Calculated properties

When the gas-phase silylation HfI4 + Si2H6 → Hf(SiH3)I3 + SiH3I is calculated with transition-state theory with Eckart tunneling on CCSD(T)//ωB97X-D3(BJ) (remark: not checked against measurements; its basis overbinds saddles with such heavy atoms, so the barrier is probably too low), the log10 of the rate constant in cm³ molecule⁻¹ s⁻¹ (100 °C, high-pressure limit) is -34.2, the log10 of the rate constant in cm³ molecule⁻¹ s⁻¹ (200 °C, high-pressure limit) is -30.0, the log10 of the rate constant in cm³ molecule⁻¹ s⁻¹ (300 °C, high-pressure limit) is -27.2 and the log10 of the rate constant in cm³ molecule⁻¹ s⁻¹ (400 °C, high-pressure limit) is -25.3.
When the gas-phase ligand exchange WH2Cp2 + SiH2Cl2 → WHCp2Cl + SiH3Cl is calculated with transition-state theory with Eckart tunneling on PW6B95-D3(BJ)//ωB97X-D3(BJ) (remark: not checked against measurements), the log10 of the rate constant in cm³ molecule⁻¹ s⁻¹ (100 °C, high-pressure limit) is -32.7, the log10 of the rate constant in cm³ molecule⁻¹ s⁻¹ (200 °C, high-pressure limit) is -28.9, the log10 of the rate constant in cm³ molecule⁻¹ s⁻¹ (300 °C, high-pressure limit) is -26.3 and the log10 of the rate constant in cm³ molecule⁻¹ s⁻¹ (400 °C, high-pressure limit) is -24.5.
When the gas-phase ligand exchange via proton transfer TiBr4 + (CH3)3CNH2 → Ti((CH3)3CNH)Br3 + HBr is calculated with transition-state theory with Eckart tunneling on ωB97M-V//ωB97X-D3(BJ) (remark: this method missed its lab check on rates), the log10 of the rate constant in cm³ molecule⁻¹ s⁻¹ (100 °C, high-pressure limit) is -21.9, the log10 of the rate constant in cm³ molecule⁻¹ s⁻¹ (200 °C, high-pressure limit) is -20.4, the log10 of the rate constant in cm³ molecule⁻¹ s⁻¹ (300 °C, high-pressure limit) is -19.5 and the log10 of the rate constant in cm³ molecule⁻¹ s⁻¹ (400 °C, high-pressure limit) is -18.7.
When the exchange reaction ScCl3(g) + SiH2I2(g) → ScCl2I(g) + SiH2ClI(g) is calculated with transition-state theory with Eckart tunneling on PBE0-D3(BJ)//ωB97X-D3(BJ) (remark: not checked against measurements), the log10 of the rate constant in cm³ molecule⁻¹ s⁻¹ (100 °C, high-pressure limit) is -15.9, the log10 of the rate constant in cm³ molecule⁻¹ s⁻¹ (200 °C, high-pressure limit) is -15.7, the log10 of the rate constant in cm³ molecule⁻¹ s⁻¹ (300 °C, high-pressure limit) is -15.6 and the log10 of the rate constant in cm³ molecule⁻¹ s⁻¹ (400 °C, high-pressure limit) is -15.5.
When the gas-phase reaction WCl5 + cyclo[OSiH2OSiH2] → W(OSiH2OSiH2Cl)Cl4 (second reactant: a molecular model of a siloxane ring of two Si; surface modeled: silica) is calculated with transition-state theory with Eckart tunneling on r²SCAN-D4//ωB97X-D3(BJ) (remark: not checked against measurements; overstated, as the saddle lies below the reactants; strong spin-orbit coupling is left out), the log10 of the rate constant in cm³ molecule⁻¹ s⁻¹ (100 °C, high-pressure limit) is -9.6, the log10 of the rate constant in cm³ molecule⁻¹ s⁻¹ (200 °C, high-pressure limit) is -9.8, the log10 of the rate constant in cm³ molecule⁻¹ s⁻¹ (300 °C, high-pressure limit) is -10.3 and the log10 of the rate constant in cm³ molecule⁻¹ s⁻¹ (400 °C, high-pressure limit) is -10.9.
We ran transition-state theory with Eckart tunneling on r²SCAN-D4//ωB97X-D3(BJ) on the gas-phase reaction Hf(CH3)2Cp2 + Si(OH)2(OSiH3)2 → Hf(OSi(OH)(OSiH3)2)(CH3)2Cp + CpH (second reactant: a molecular model of a geminal silanol; surface modeled: silica) (remark: not checked against measurements; part of the path wasn't followed, so the barrier may be higher) and found that its log10 of the rate constant in cm³ molecule⁻¹ s⁻¹ (100 °C, high-pressure limit) is -22.6, its log10 of the rate constant in cm³ molecule⁻¹ s⁻¹ (200 °C, high-pressure limit) is -21.6, its log10 of the rate constant in cm³ molecule⁻¹ s⁻¹ (300 °C, high-pressure limit) is -20.9 and its log10 of the rate constant in cm³ molecule⁻¹ s⁻¹ (400 °C, high-pressure limit) is -20.4.
When the gas-phase oxidative addition Ru(CH3)Cp(CO) + NH3 → RuH(CH3)(NH2)Cp(CO) is calculated with transition-state theory with Eckart tunneling on ωB97M-V//ωB97X-D3(BJ) (remark: this method missed its lab check on rates; may be far slower at low pressure), the log10 of the rate constant in cm³ molecule⁻¹ s⁻¹ (100 °C, high-pressure limit) is -21.0, the log10 of the rate constant in cm³ molecule⁻¹ s⁻¹ (200 °C, high-pressure limit) is -19.6, the log10 of the rate constant in cm³ molecule⁻¹ s⁻¹ (300 °C, high-pressure limit) is -18.6 and the log10 of the rate constant in cm³ molecule⁻¹ s⁻¹ (400 °C, high-pressure limit) is -17.8.
We ran transition-state theory with Eckart tunneling on CCSD(T)//ωB97X-D3(BJ) on the gas-phase reaction between TaF5 and atomic H yielding TaF4 and HF by abstraction (remark: not checked against measurements; strong spin-orbit coupling is left out; its basis overbinds saddles with such heavy atoms, so the barrier is probably too low) and found that its log10 of the rate constant in cm³ molecule⁻¹ s⁻¹ (100 °C, high-pressure limit) is -21.8, its log10 of the rate constant in cm³ molecule⁻¹ s⁻¹ (200 °C, high-pressure limit) is -19.4, its log10 of the rate constant in cm³ molecule⁻¹ s⁻¹ (300 °C, high-pressure limit) is -17.8 and its log10 of the rate constant in cm³ molecule⁻¹ s⁻¹ (400 °C, high-pressure limit) is -16.7.
When the gas-phase oxidative-addition pathway from MoI4 + NH3 to MoH(NH2)I4 is calculated with transition-state theory with Eckart tunneling on PBE0-D3(BJ)//ωB97X-D3(BJ) (remark: the same calculation in ωB97M-V missed its lab check on rates; needs a change of spin, so may be far slower; may be far slower at low pressure), the log10 of the rate constant in cm³ molecule⁻¹ s⁻¹ (100 °C, singlet path, high-pressure limit) is -34.8, the log10 of the rate constant in cm³ molecule⁻¹ s⁻¹ (200 °C, singlet path, high-pressure limit) is -30.3, the log10 of the rate constant in cm³ molecule⁻¹ s⁻¹ (300 °C, singlet path, high-pressure limit) is -27.3 and the log10 of the rate constant in cm³ molecule⁻¹ s⁻¹ (400 °C, singlet path, high-pressure limit) is -25.1.
When the gas-phase oxidative addition Ru(CO)3 + H2 → RuH2(CO)3 is calculated with transition-state theory with Eckart tunneling on PW6B95-D3(BJ)//ωB97X-D3(BJ) (remark: the same calculation in ωB97M-V missed its lab check on rates; in ωB97M-V at 300 °C it's limited by collisions, so only an upper bound; overstated, as the saddle lies below the reactants; may be far slower at low pressure), the log10 of the rate constant in cm³ molecule⁻¹ s⁻¹ (100 °C, high-pressure limit) is -8.8, the log10 of the rate constant in cm³ molecule⁻¹ s⁻¹ (200 °C, high-pressure limit) is -8.8, the log10 of the rate constant in cm³ molecule⁻¹ s⁻¹ (300 °C, high-pressure limit) is -8.7 and the log10 of the rate constant in cm³ molecule⁻¹ s⁻¹ (400 °C, high-pressure limit) is -8.7.
When the gas-phase oxidative-addition pathway from IrCl(CO)2 + H2O to IrH(OH)Cl(CO)2 is calculated with transition-state theory with Eckart tunneling on PW6B95-D3(BJ)//ωB97X-D3(BJ) (remark: the same calculation in ωB97M-V missed its lab check on rates; may be far slower at low pressure), the log10 of the rate constant in cm³ molecule⁻¹ s⁻¹ (100 °C, high-pressure limit) is -19.6, the log10 of the rate constant in cm³ molecule⁻¹ s⁻¹ (200 °C, high-pressure limit) is -18.4, the log10 of the rate constant in cm³ molecule⁻¹ s⁻¹ (300 °C, high-pressure limit) is -17.6 and the log10 of the rate constant in cm³ molecule⁻¹ s⁻¹ (400 °C, high-pressure limit) is -17.0.
When the gas-phase silylation reaction TiF4 + SiH2Cl2 → Ti(SiHCl2)F3 + HF is calculated with transition-state theory with Eckart tunneling on ωB97M-V//ωB97X-D3(BJ) (remark: not checked against measurements), the log10 of the rate constant in cm³ molecule⁻¹ s⁻¹ (100 °C, high-pressure limit) is -44.5, the log10 of the rate constant in cm³ molecule⁻¹ s⁻¹ (200 °C, high-pressure limit) is -38.0, the log10 of the rate constant in cm³ molecule⁻¹ s⁻¹ (300 °C, high-pressure limit) is -33.7 and the log10 of the rate constant in cm³ molecule⁻¹ s⁻¹ (400 °C, high-pressure limit) is -30.7.
When the exchange reaction MoF5(g) + Si2H6(g) → MoHF4(g) + SiH3SiH2F(g) is calculated with transition-state theory with Eckart tunneling on PW6B95-D3(BJ)//ωB97X-D3(BJ) (ωB97X-V for some structures) (remark: not checked against measurements), the log10 of the rate constant in cm³ molecule⁻¹ s⁻¹ (100 °C, high-pressure limit) is -20.2, the log10 of the rate constant in cm³ molecule⁻¹ s⁻¹ (200 °C, high-pressure limit) is -19.0, the log10 of the rate constant in cm³ molecule⁻¹ s⁻¹ (300 °C, high-pressure limit) is -18.2 and the log10 of the rate constant in cm³ molecule⁻¹ s⁻¹ (400 °C, high-pressure limit) is -17.6.
We ran transition-state theory with Eckart tunneling on CCSD(T)//ωB97X-D3(BJ) on the gas-phase reaction HF + Si(NH2)3 → H + SiF(NH2)3 (second reactant: a molecular model of a K centre, which is a threefold Si with an unpaired electron; surface modeled: silicon nitride) (remark: not checked against measurements) and found that its log10 of the rate constant in cm³ molecule⁻¹ s⁻¹ (100 °C, high-pressure limit) is -20.9, its log10 of the rate constant in cm³ molecule⁻¹ s⁻¹ (200 °C, high-pressure limit) is -19.3, its log10 of the rate constant in cm³ molecule⁻¹ s⁻¹ (300 °C, high-pressure limit) is -18.2 and its log10 of the rate constant in cm³ molecule⁻¹ s⁻¹ (400 °C, high-pressure limit) is -17.4.
When the gas-phase abstraction Rh(Me-amd)(CO)2 + H → Rh(CH3NC(CH2)NCH3)(CO)2 + H2 (Me-amd: N,N'-dimethylacetamidinate) is calculated with transition-state theory with Eckart tunneling on r²SCAN-D4//ωB97X-D3(BJ) (remark: not checked against measurements), the log10 of the rate constant in cm³ molecule⁻¹ s⁻¹ (100 °C, high-pressure limit) is -11.7, the log10 of the rate constant in cm³ molecule⁻¹ s⁻¹ (200 °C, high-pressure limit) is -11.6, the log10 of the rate constant in cm³ molecule⁻¹ s⁻¹ (300 °C, high-pressure limit) is -11.5 and the log10 of the rate constant in cm³ molecule⁻¹ s⁻¹ (400 °C, high-pressure limit) is -11.4.
We ran transition-state theory with Eckart tunneling on PW6B95-D3(BJ)//ωB97X-D3(BJ) on the reaction Ta(N(CH3)2)5(g) + SiH4(g) → Ta(N(CH3)2)4(SiH3)(g) + HN(CH3)2(g) (remark: not checked against measurements) and found that its log10 of the rate constant in cm³ molecule⁻¹ s⁻¹ (100 °C, high-pressure limit) is -29.8, its log10 of the rate constant in cm³ molecule⁻¹ s⁻¹ (200 °C, high-pressure limit) is -26.4, its log10 of the rate constant in cm³ molecule⁻¹ s⁻¹ (300 °C, high-pressure limit) is -24.2 and its log10 of the rate constant in cm³ molecule⁻¹ s⁻¹ (400 °C, high-pressure limit) is -22.6.
We ran transition-state theory with Eckart tunneling on PW6B95-D3(BJ)//ωB97X-D3(BJ) on the gas-phase abstraction SiCl(CH3)3 + H → SiCl(CH2)(CH3)2 + H2 and found that its log10 of the rate constant in cm³ molecule⁻¹ s⁻¹ (100 °C, high-pressure limit) is -14.5, its log10 of the rate constant in cm³ molecule⁻¹ s⁻¹ (200 °C, high-pressure limit) is -13.7, its log10 of the rate constant in cm³ molecule⁻¹ s⁻¹ (300 °C, high-pressure limit) is -13.1 and its log10 of the rate constant in cm³ molecule⁻¹ s⁻¹ (400 °C, high-pressure limit) is -12.7.
When the gas-phase reaction Ru(chd)(CO)2 + Si(OH)(NH2)3 → RuH(OSi(NH2)3)(chd)(CO)2 (second reactant: a molecular model of a silanol on nitride; surface modeled: silicon nitride; chd: 1,3-cyclohexadiene) is calculated with transition-state theory with Eckart tunneling on r²SCAN-D4//ωB97X-D3(BJ) (remark: not checked against measurements; part of the path wasn't followed, so the barrier may be higher), the log10 of the rate constant in cm³ molecule⁻¹ s⁻¹ (100 °C, high-pressure limit) is -26.1, the log10 of the rate constant in cm³ molecule⁻¹ s⁻¹ (200 °C, high-pressure limit) is -24.1, the log10 of the rate constant in cm³ molecule⁻¹ s⁻¹ (300 °C, high-pressure limit) is -22.8 and the log10 of the rate constant in cm³ molecule⁻¹ s⁻¹ (400 °C, high-pressure limit) is -21.8.
We ran transition-state theory with Eckart tunneling on PW6B95-D3(BJ)//ωB97X-D3(BJ) on the gas-phase protolysis Co(CH2CHCH2)(CO)3 + CH3OH → Co(CH3O)(CO)3 + CH3CHCH2 (remark: the same calculation in ωB97M-V missed its lab check on rates; needs a change of spin, so may be far slower) and found that its log10 of the rate constant in cm³ molecule⁻¹ s⁻¹ (100 °C, triplet path, high-pressure limit) is -26.2, its log10 of the rate constant in cm³ molecule⁻¹ s⁻¹ (200 °C, triplet path, high-pressure limit) is -23.3, its log10 of the rate constant in cm³ molecule⁻¹ s⁻¹ (300 °C, triplet path, high-pressure limit) is -21.4 and its log10 of the rate constant in cm³ molecule⁻¹ s⁻¹ (400 °C, triplet path, high-pressure limit) is -20.0.
We ran transition-state theory with Eckart tunneling on ωB97M-V//ωB97X-D3(BJ) on the gas-phase silylation reaction GeH4 + Si2H6 → GeH3SiH3 + SiH4 (remark: not checked against measurements) and found that its log10 of the rate constant in cm³ molecule⁻¹ s⁻¹ (100 °C, high-pressure limit) is -54.0, its log10 of the rate constant in cm³ molecule⁻¹ s⁻¹ (200 °C, high-pressure limit) is -45.1, its log10 of the rate constant in cm³ molecule⁻¹ s⁻¹ (300 °C, high-pressure limit) is -39.3 and its log10 of the rate constant in cm³ molecule⁻¹ s⁻¹ (400 °C, high-pressure limit) is -35.2.
When the gas-phase reaction HfCpCl3 + SiH3OSiOSiH3 → Hf(SiCl(OSiH3)2)CpCl2 (second reactant: a molecular model of a twofold Si, which is a silylene; surface modeled: silica) is calculated with transition-state theory with Eckart tunneling on PW6B95-D3(BJ)//ωB97X-D3(BJ) (remark: not checked against measurements; another of the model's groups binds in the highest saddle, which may lie too low; overstated, as the saddle lies below the reactants), the log10 of the rate constant in cm³ molecule⁻¹ s⁻¹ (100 °C, high-pressure limit) is -11.7, the log10 of the rate constant in cm³ molecule⁻¹ s⁻¹ (200 °C, high-pressure limit) is -12.9, the log10 of the rate constant in cm³ molecule⁻¹ s⁻¹ (300 °C, high-pressure limit) is -13.7 and the log10 of the rate constant in cm³ molecule⁻¹ s⁻¹ (400 °C, high-pressure limit) is -14.2.
We ran transition-state theory with Eckart tunneling on PBE0-D3(BJ)//ωB97X-D3(BJ) on the gas-phase reaction Rh(acac) + H2 → RhH2(acac) (acac: acetylacetonate) (remark: the same calculation in ωB97M-V missed its lab check on rates; in ωB97M-V at 300 °C it's limited by collisions, so only an upper bound; a ground state's spin is unsure; a lower saddle may exist; needs a change of spin, so may be far slower; overstated, as the saddle lies below the reactants; may be far slower at low pressure) and found that its log10 of the rate constant in cm³ molecule⁻¹ s⁻¹ (100 °C, singlet path, high-pressure limit) is -8.8, its log10 of the rate constant in cm³ molecule⁻¹ s⁻¹ (200 °C, singlet path, high-pressure limit) is -8.8, its log10 of the rate constant in cm³ molecule⁻¹ s⁻¹ (300 °C, singlet path, high-pressure limit) is -8.7 and its log10 of the rate constant in cm³ molecule⁻¹ s⁻¹ (400 °C, singlet path, high-pressure limit) is -8.7.
We ran transition-state theory with Eckart tunneling on PBE0-D3(BJ)//ωB97X-D3(BJ) on the gas-phase oxidative-addition pathway from CuCl + H2O to CuH(OH)Cl (remark: the same calculation in ωB97M-V missed its lab check on rates; needs a change of spin, so may be far slower; may be far slower at low pressure; a path in another spin may be far faster) and found that its log10 of the rate constant in cm³ molecule⁻¹ s⁻¹ (100 °C, triplet path, high-pressure limit) is -48.3, its log10 of the rate constant in cm³ molecule⁻¹ s⁻¹ (200 °C, triplet path, high-pressure limit) is -40.6, its log10 of the rate constant in cm³ molecule⁻¹ s⁻¹ (300 °C, triplet path, high-pressure limit) is -35.4 and its log10 of the rate constant in cm³ molecule⁻¹ s⁻¹ (400 °C, triplet path, high-pressure limit) is -31.8.
We ran transition-state theory with Eckart tunneling on PBE0-D3(BJ)//ωB97X-D3(BJ) on the abstraction reaction TiI4 + CH3 → TiI3 + CH3I in the gas phase (remark: not checked against measurements) and found that its log10 of the rate constant in cm³ molecule⁻¹ s⁻¹ (100 °C, high-pressure limit) is -16.1, its log10 of the rate constant in cm³ molecule⁻¹ s⁻¹ (200 °C, high-pressure limit) is -15.4, its log10 of the rate constant in cm³ molecule⁻¹ s⁻¹ (300 °C, high-pressure limit) is -14.9 and its log10 of the rate constant in cm³ molecule⁻¹ s⁻¹ (400 °C, high-pressure limit) is -14.5.
We ran transition-state theory with Eckart tunneling on PBE0-D3(BJ)//ωB97X-D3(BJ) on the gas-phase reaction between SiH2I2 and atomic Cl yielding SiHI2 and HCl by abstraction (remark: a lower saddle may exist; overstated, as the saddle lies below the reactants) and found that its log10 of the rate constant in cm³ molecule⁻¹ s⁻¹ (100 °C, high-pressure limit) is -10.4, its log10 of the rate constant in cm³ molecule⁻¹ s⁻¹ (200 °C, high-pressure limit) is -10.6, its log10 of the rate constant in cm³ molecule⁻¹ s⁻¹ (300 °C, high-pressure limit) is -10.7 and its log10 of the rate constant in cm³ molecule⁻¹ s⁻¹ (400 °C, high-pressure limit) is -10.8.
When the gas-phase reaction MoO2Br2 + SiH(OSiH3)3 → MoO2(Si(OSiH3)3)Br + HBr (second reactant: a molecular model of a hydride; surface modeled: silica) is calculated with transition-state theory with Eckart tunneling on PW6B95-D3(BJ)//ωB97X-D3(BJ) (remark: not checked against measurements; another of the model's groups binds in the highest saddle, which may lie too low), the log10 of the rate constant in cm³ molecule⁻¹ s⁻¹ (100 °C, high-pressure limit) is -36.9, the log10 of the rate constant in cm³ molecule⁻¹ s⁻¹ (200 °C, high-pressure limit) is -32.5, the log10 of the rate constant in cm³ molecule⁻¹ s⁻¹ (300 °C, high-pressure limit) is -29.6 and the log10 of the rate constant in cm³ molecule⁻¹ s⁻¹ (400 °C, high-pressure limit) is -27.5.
We ran transition-state theory with Eckart tunneling on PW6B95-D3(BJ)//ωB97X-D3(BJ) on the reaction of SiH2Cl2 with (CH3)2NNH2 to form SiH2ClNHN(CH3)2 and HCl in the gas phase (remark: the same calculation in ωB97M-V missed its lab check on rates) and found that its log10 of the rate constant in cm³ molecule⁻¹ s⁻¹ (100 °C, high-pressure limit) is -20.5, its log10 of the rate constant in cm³ molecule⁻¹ s⁻¹ (200 °C, high-pressure limit) is -19.4, its log10 of the rate constant in cm³ molecule⁻¹ s⁻¹ (300 °C, high-pressure limit) is -18.6 and its log10 of the rate constant in cm³ molecule⁻¹ s⁻¹ (400 °C, high-pressure limit) is -18.0.
We ran transition-state theory with Eckart tunneling on CCSD(T)//ωB97X-D3(BJ) on the gas-phase oxidative-addition pathway from Rh(CH2CHCH2)(CO) + Si2H6 to Rh(CH2CHCH2)(SiH3)2(CO) (remark: the same calculation in ωB97M-V missed its lab check on rates; in ωB97M-V at 300 °C it's limited by collisions, so only an upper bound; overstated, as the saddle lies below the reactants; may be far slower at low pressure; its basis overbinds saddles with such heavy atoms, so the barrier is probably too low) and found that its log10 of the rate constant in cm³ molecule⁻¹ s⁻¹ (100 °C, high-pressure limit) is -9.5, its log10 of the rate constant in cm³ molecule⁻¹ s⁻¹ (200 °C, high-pressure limit) is -9.4, its log10 of the rate constant in cm³ molecule⁻¹ s⁻¹ (300 °C, high-pressure limit) is -9.4 and its log10 of the rate constant in cm³ molecule⁻¹ s⁻¹ (400 °C, high-pressure limit) is -9.4.
We ran transition-state theory with Eckart tunneling on ωB97M-V//ωB97X-D3(BJ) on the gas-phase protolysis MoCp(CO)2(NO) + HI → MoI(CO)2(NO) + CpH (remark: this method missed its lab check on rates) and found that its log10 of the rate constant in cm³ molecule⁻¹ s⁻¹ (100 °C, high-pressure limit) is -28.8, its log10 of the rate constant in cm³ molecule⁻¹ s⁻¹ (200 °C, high-pressure limit) is -25.7, its log10 of the rate constant in cm³ molecule⁻¹ s⁻¹ (300 °C, high-pressure limit) is -23.7 and its log10 of the rate constant in cm³ molecule⁻¹ s⁻¹ (400 °C, high-pressure limit) is -22.3.
When the gas-phase oxidative addition Rh(C2H4)(acac) + SiH2Cl2 → Rh(SiH2Cl)(C2H4)(acac)Cl (acac: acetylacetonate) is calculated with transition-state theory with Eckart tunneling on PW6B95-D3(BJ)//ωB97X-D3(BJ) (remark: the same calculation in ωB97M-V missed its lab check on rates; in ωB97M-V at 300 °C it's limited by collisions, so only an upper bound; overstated, as the saddle lies below the reactants; may be far slower at low pressure), the log10 of the rate constant in cm³ molecule⁻¹ s⁻¹ (100 °C, high-pressure limit) is -9.6, the log10 of the rate constant in cm³ molecule⁻¹ s⁻¹ (200 °C, high-pressure limit) is -9.5, the log10 of the rate constant in cm³ molecule⁻¹ s⁻¹ (300 °C, high-pressure limit) is -9.5 and the log10 of the rate constant in cm³ molecule⁻¹ s⁻¹ (400 °C, high-pressure limit) is -9.7.
When the gas-phase ligand exchange Cu(hfac)(vtms) + AlH3 → CuH(vtms) + AlH2(hfac) (hfac: hexafluoroacetylacetonate, vtms: vinyltrimethylsilane, SiC5H12) is calculated with transition-state theory with Eckart tunneling on PW6B95-D3(BJ)//ωB97X-D3(BJ) (remark: not checked against measurements; in ωB97M-V at 300 °C it's limited by collisions, so only an upper bound; overstated, as the saddle lies below the reactants), the log10 of the rate constant in cm³ molecule⁻¹ s⁻¹ (100 °C, high-pressure limit) is -9.4, the log10 of the rate constant in cm³ molecule⁻¹ s⁻¹ (200 °C, high-pressure limit) is -9.3, the log10 of the rate constant in cm³ molecule⁻¹ s⁻¹ (300 °C, high-pressure limit) is -9.3 and the log10 of the rate constant in cm³ molecule⁻¹ s⁻¹ (400 °C, high-pressure limit) is -9.2.
When the gas-phase abstraction SiBr4 + CH3 → SiBr3 + CH3Br is calculated with transition-state theory with Eckart tunneling on PBE0-D3(BJ)//ωB97X-D3(BJ), the log10 of the rate constant in cm³ molecule⁻¹ s⁻¹ (100 °C, high-pressure limit) is -21.9, the log10 of the rate constant in cm³ molecule⁻¹ s⁻¹ (200 °C, high-pressure limit) is -20.0, the log10 of the rate constant in cm³ molecule⁻¹ s⁻¹ (300 °C, high-pressure limit) is -18.7 and the log10 of the rate constant in cm³ molecule⁻¹ s⁻¹ (400 °C, high-pressure limit) is -17.8.